Computed values

* MoO2 adsorbed on Mo(110) precovered with 10.7 O per nm², 1.12 nm² cell: RPBE//rev-vdW-DF2 (remark: the same calculation in rev-vdW-DF2 missed its lab check on clean surfaces; the layer rearranges into a higher form than its reference, and a lower one may exist; the layer has a lower arrangement that the search missed) E_ads (negative if bound) -2.90 eV
* ZrCp(NMe2)3 adsorbed on a free sheet of graphene, coverage 0.77 per nm², intact: rev-vdW-DF2//r2SCAN+rVV10 (remark: not checked against measurements) adsorption energy E_ads (negative = exothermic) -0.66 eV
* acetylacetone (enol) adsorbed on fluorinated monoclinic HfO2(-111), with 18.3 F per nm², molecular adsorption, coverage 0.76 nm⁻²: RPA+rSE@PBEsol//r2SCAN+rVV10 (remark: not checked against measurements; the surface is metastable, as it has a lower form; a bond of the surface opens) adsorption energy E_ads (negative = exothermic) -1.38 eV
* ZrCp(NMe2)3 adsorbed on bare amorphous InGaZnO4, coverage 0.86 per nm², intact: HSE06-D3//r2SCAN+rVV10 (remark: not checked against measurements; one small patch, and a learned potential made the glass; at best metastable, as a reacted form is lower in r2SCAN+rVV10) adsorption energy E_ads (negative = exothermic) -3.61 eV
* Hf(OiPr)4 adsorbed on α-cristobalite SiO2(101) with 2.4 OSiMe3 and 2.4 OH per nm², molecular adsorption, coverage 0.61 nm⁻²: RPBE-D3//r2SCAN+rVV10 (remark: not checked against measurements; one of several forms of this termination; counts from the monomer, though the vapour can be largely dimers) adsorption energy E_ads (negative = exothermic) -0.86 eV
* 1,2,4-triazole adsorbed on bare W(110), coverage 0.88 per nm², intact: r2SCAN+rVV10 (remark: this method missed its lab check) adsorption energy E_ads (negative = exothermic) -2.57 eV
* Pt(MeCp)Me3 adsorbed on Si(100)-(2×1), with one H on each dimer atom, coverage 0.85 per nm², intact: HSE06-D3//r2SCAN+rVV10 (remark: not checked against measurements) adsorption energy E_ads (negative = exothermic) -0.68 eV
* adsorbed SO2 on clean NiAl(110), molecular adsorption, coverage 1.08 nm⁻²: vdW-DF2 (remark: the same calculation in r2SCAN+rVV10 missed its lab check) adsorption energy E_ads (negative = exothermic) -1.95 eV
* adsorbed Co(CO)4 on the silicon-terminated (111) surface of CoSi2 already bearing 3.6 CO per square nanometer, 1.12 nm² surface supercell: optB88-vdW//rev-vdW-DF2 (remark: the same calculation in rev-vdW-DF2 missed its lab check on clean surfaces) E_ads (negative if bound) -1.72 eV, change in adsorbate binding energy from the clean surface (positive = weakened, negative = strengthened) 0.09 eV
* O2(ads) on Si-terminated t-MoSi2(112) (O precoverage = 12.1 nm⁻²), 1.24 nm² surface supercell: r2SCAN+rVV10//rev-vdW-DF2 (remark: the same calculation in rev-vdW-DF2 missed its lab check on clean surfaces; the surface itself rearranges; it may split as it lands; the layer has a lower arrangement that the search missed; may include a further rebuilding of the surface) E_ads (negative if bound) -3.04 eV
* AlMe3 adsorbed on bare α-MoO3(010), molecular adsorption, coverage 0.77 nm⁻²: RPBE-D3//r2SCAN+rVV10 (remark: not checked against measurements; the gap nearly closes, so it's sensitive to the cell and method; counts from the monomer, though the vapour can be largely dimers; at best metastable, as a reacted form is lower in r2SCAN+rVV10) adsorption energy E_ads (negative = exothermic) -0.71 eV
* amorphous Si2N2O surface (NH2: 1.7 nm⁻², OH: 3.4 nm⁻², NH: 3.4 nm⁻²) with adsorbed SiH4, molecular adsorption, coverage 0.85 nm⁻²: rev-vdW-DF2//r2SCAN+rVV10 (remark: not checked against measurements; one small patch, and a learned potential made the glass; the surface is metastable, as it has a lower form) adsorption energy E_ads (negative = exothermic) -0.25 eV
* adsorbed I2 on Si-terminated TaSi2(10-12): rev-vdW-DF2 (remark: this method missed its lab check) E_ads (negative if bound) -0.74 eV, ΔEf [HI(g)/H2(g) reference] -0.72 eV
* CH2 on amorphous Al2O3 with 7.2 OH/nm², molecular adsorption, coverage 0.90 nm⁻²: r2SCAN+rVV10 (remark: not checked against measurements; one small patch, and a learned potential made the glass; the surface is metastable, as it has a lower form; at best metastable, as a reacted form is lower in r2SCAN+rVV10; a bond of the surface opens) adsorption energy E_ads (negative = exothermic) -2.38 eV
* RuO4 on beta-Si3N4 (0001) having 6.0 NH2/nm² plus 6.0 NH/nm², molecular adsorption, coverage 0.67 nm⁻²: r2SCAN+rVV10 (remark: not checked against measurements; the gap nearly closes, so it's sensitive to the cell and method) adsorption energy E_ads (negative = exothermic) -0.65 eV
* SiCl2F2 on tetragonal WSi2(112) with Si termination: RPBE//rev-vdW-DF2 (remark: the same calculation in rev-vdW-DF2 missed its lab check) E_ads (negative if bound) 0.18 eV, formation energy w.r.t. HF(g) + SiH4(g) + HCl(g) + H2(g) -3.50 eV
* AlCl3 adsorbed on fluorinated rutile SnO2(110) with 4.7 terminal and 4.7 bridging F per nm², molecular adsorption, coverage 0.78 nm⁻²: rev-vdW-DF2//r2SCAN+rVV10 (remark: not checked against measurements; the gap nearly closes, so it's sensitive to the cell and method; depends on the slab's thickness; counts from the monomer, though the vapour can be largely dimers; at best metastable, as a reacted form is lower in r2SCAN+rVV10) adsorption energy E_ads (negative = exothermic) -1.12 eV
* Ru(cymene)(chd) adsorbed on Ru(10-11), chd: 1,3-cyclohexadiene, cymene: p-cymene: RPBE//rev-vdW-DF2 (remark: the same calculation in rev-vdW-DF2 missed its lab check) E_ads (negative if bound) 0.81 eV, formation energy relative to Ru(s), CH4(g) and H2(g) 19.15 eV
* atomic I adsorbed on Al/Rh-terminated RhAl(110): RPBE//rev-vdW-DF2 (remark: the same calculation in rev-vdW-DF2 missed its lab check) E_ads (negative if bound) -2.54 eV, ΔEf [HI(g)/H2(g) reference] -1.50 eV
* N2H4 adsorbed on Ir(111) precovered with 1.9 (MeCp) per nm², 1.61 nm² cell: r2SCAN+rVV10//rev-vdW-DF2 (remark: the same calculation in rev-vdW-DF2 missed its lab check on clean surfaces) E_ads (negative if bound) -1.45 eV
* PH3 on bare θ-TaN(0001) with an Ta outermost layer, molecular adsorption, coverage 1.12 nm⁻²: r2SCAN+rVV10 (remark: this method missed its lab check; partly dissociated, with a bond stretched by over 18%; the surface is metastable, as it has a lower form; at best metastable, as a reacted form is lower in r2SCAN+rVV10) adsorption energy E_ads (negative = exothermic) -2.85 eV
* atomic H adsorbed on bare wurtzite ZnO(10-10), coverage of 0.75 × 10¹⁴ cm⁻²: RPBE-D3//r2SCAN+rVV10 (remark: not checked against measurements; a self-trapped state could be lower; the gap nearly closes, so it's sensitive to the cell and method) adsorption energy E_ads (negative = exothermic) -2.62 eV, adsorption energy relative to ½ H2 -0.33 eV
* TiCl4 adsorbed on clean Ge(100)-(2×2), primitive cell, buckled dimers, molecular adsorption, coverage 0.78 nm⁻²: HSE06-D3//r2SCAN+rVV10 (remark: the same calculation in r2SCAN+rVV10 missed its lab check) adsorption energy E_ads (negative = exothermic) -1.41 eV
* MeSH adsorbed on TiN(111), with a full layer of NH in the places of the next N, coverage 1.08 per nm², intact: rev-vdW-DF2 (remark: not checked against measurements; an idealized termination) adsorption energy E_ads (negative = exothermic) -0.29 eV
* CO on AlN(0001), top Al atoms three-quarters NH2-terminated and one-quarter NH3-terminated, molecular adsorption, coverage 1.00 nm⁻²: HSE06-D3//r2SCAN+rVV10 (remark: not checked against measurements; the slab has an unscreened polarization field) adsorption energy E_ads (negative = exothermic) -0.15 eV
* CH3I adsorbate on the aluminum-terminated (001) face of θ-CuAl2: RPBE//rev-vdW-DF2 (remark: the same calculation in rev-vdW-DF2 missed its lab check) E_ads (negative if bound) -0.09 eV, formation energy w.r.t. CH4(g) + HI(g) + H2(g) 0.64 eV
* adsorbed HfCl4 on an unsupported WSe2 monolayer, molecular adsorption, coverage 0.66 nm⁻²: r2SCAN+rVV10 (remark: not checked against measurements) adsorption energy E_ads (negative = exothermic) -0.45 eV
* B2H6(ads) on clean Cu(111), molecular adsorption, coverage 1.14 nm⁻²: RPBE (remark: the same calculation in r2SCAN+rVV10 missed its lab check) adsorption energy E_ads (negative = exothermic) -0.01 eV
* SiH(NMe2)3 adsorbed on a free monolayer of MoS2, with one top S in 16 missing, molecular adsorption, coverage 0.72 nm⁻²: rev-vdW-DF2//r2SCAN+rVV10 (remark: not checked against measurements; the gap nearly closes, so it's sensitive to the cell and method) adsorption energy E_ads (negative = exothermic) -0.66 eV
* AlHCl2 on Ni(111): RPBE//rev-vdW-DF2 (remark: the same calculation in rev-vdW-DF2 missed its lab check; some starts fell apart, so it may be short-lived) E_ads (negative if bound) -0.66 eV, formation energy relative to Al(s), HCl(g) and H2(g) -2.28 eV
* SiH2Cl2 on chlorinated r-TiO2(110) with terminal and bridging Cl densities of 2.6 and 2.6 nm⁻², molecular adsorption, coverage 0.87 nm⁻²: rev-vdW-DF2//r2SCAN+rVV10 (remark: not checked against measurements; depends on the slab's thickness; at best metastable, as a reacted form is lower in r2SCAN+rVV10) adsorption energy E_ads (negative = exothermic) -0.59 eV
* BuPO3H2 adsorbed on bare monoclinic WO3(001), coverage 0.92 per nm², intact: RPBE-D3//r2SCAN+rVV10 (remark: not checked against measurements) adsorption energy E_ads (negative = exothermic) -1.83 eV